Simulation summary

InGaZnO4 in a low-density amorphous state at 5.53 g/cm³, O atom (neighbours Ga at 1.91 Å (which has 3 O), Zn at 1.95 Å (3 O), Zn at 2.06 Å (4 O), Zn at 2.14 Å (4 O); 2.7 Å from the defect) at an O vacancy (charge +1; the missing O was bonded to 2 Ga and 3 Zn; nearest metals Ga at 1.6 Å, Zn at 2.3 Å, Zn at 2.4 Å, Ga at 2.4 Å and Zn at 2.4 Å)
functional: r2SCAN meta-GGA
remark: a learned potential made the glass; this form is never the stable one in HSE06
l = 0 component of the spin population in the atom's PAW augmentation sphere: 0.009 electrons
p component of the local spin magnetization in the PAW sphere: 0.065 electrons